Q: What does r²SCAN give for monoclinic CoGe?
A: The density of states within about 0.2 eV of the Fermi level is 0.522 states/eV per atom.